* oxygen interstitial (O_i) in low-density amorphous InGaZnO4, density 5.53 g/cc, peroxo site, q = 0 geometry: d(O–Zn) = 2.09 Å, d(O–In) = 2.12 Å, d(O′–Zn) = 2.14 Å, d(O′–In) = 2.15 Å: HSE06 (relaxed in HSE06) (remark: a learned potential made the glass; not checked against measurements, and a related check on crystals missed; the RPA puts such levels lower in energy; one site in one model) charge-state transition level (−2/0) under the CBM 1.46 eV
* 4-layer stack of GaS in AbbA BccB AbbA BccB stacking, stacking listed bottom to top, anions in uppercase: r2SCAN+rVV10 (remark: not checked against measurements) V_2 − V_1 (mean electrostatic potential at each layer's atoms, layers numbered from the bottom) -4.5 mV, charge transfer (CT) in electrons from lower layer 1 to upper layer 2 0.50 ×10¹² cm⁻², V_3 − V_2 (mean electrostatic potential at each layer's atoms, layers numbered from the bottom) 11.1 mV, charge transfer (CT) in electrons from lower layer 2 to upper layer 3 -0.54 ×10¹² cm⁻², V_4 − V_3 (mean electrostatic potential at each layer's atoms, layers numbered from the bottom) -17.0 mV, charge transfer (CT) in electrons from lower layer 3 to upper layer 4 0.55 ×10¹² cm⁻²
* bare, unpassivated (0001) surface of the α polymorph of Al2O3, O atom (bonded to H and C, and to Al of the surface) of intact adsorbed EtOH, coverage 0.73 × 10¹⁴ cm⁻²: HSE06 ΔSCF on r2SCAN+rVV10 geometries (remark: not checked against measurements) core-level O 1s binding-energy shift (relative to O bonded to H and C in gaseous EtOH) 1.12 eV
* gas-phase formation of Ir(SiH3)(CO)4 and H2 from IrH(CO)4 and SiH4 by silylation: transition-state theory with Eckart tunneling on ωB97M-V//ωB97X-D3(BJ) (remark: not checked against measurements) log10 rate constant (cm3 molecule-1 s-1, 100 °C, high-P limit) -47.1, log10 rate constant (cm3 molecule-1 s-1, 200 °C, high-P limit) -40.0, log10 rate constant (cm3 molecule-1 s-1, 300 °C, high-P limit) -35.3, log10 rate constant (cm3 molecule-1 s-1, 400 °C, high-P limit) -31.9
* ZnO (P63mc), As on O's site at the I1 stacking fault on (0001), charge -1: r2SCAN Q_Bader(As), site nearest the fault plane -0.92 e, shortest interatomic distance from As at the site adjacent to the fault plane (closest site) 2.28 angstrom, Q_Bader(As), far from the fault -0.92 e, shortest bond length of As in the bulk-like region away from the fault 2.28 angstrom
* dissociative electron ionisation of an isolated BiF2 molecule into BiF⁺, atomic fluorine and 2 outgoing electrons: ωB97M-V//ωB97X-D3(BJ) (remark: not checked against measurements) thermodynamic threshold (T = 0 K) 12.15 eV
* the fcc Cu(111) / 6.8 F atoms per nm² / hcp Ru(0001) junction, listed from the bottom up, matched at 13:12 surface cells, strained by up to 1.4%, each crystal's close-packed rows turned from the last one's by 16°: PBEsol + Landauer transport (remark: the same calculation in r2SCAN missed its lab check on sharp joins of pure metals; an idealized interface; a lower structure may exist) RA product 1.69 fΩ m², mean electron reflectance for upward incidence from the lower Cu 62.9 %, mean probability of electron backscattering into the upper Ru for incidence from that side 76.1 %, G/A (Landauer) 0.4109 ×10¹⁵ S/m²
* amorphous TiO2 with 4.1 OH/nm², HfCl4 adsorbed on a full inhibitor layer of pyridine (bound by pyridine + H* → C5H6N*; 1.4 per nm²), lateral cell area: 1.46 nm²: ωB97M-V//r2SCAN+rVV10 (remark: not checked against measurements; includes a rearrangement of the surface; one patch of a glass that a learned potential made; the reference layer relaxed to a lower form) adsorption energy for molecular (undissociated) adsorption, negative if favourable -1.84 eV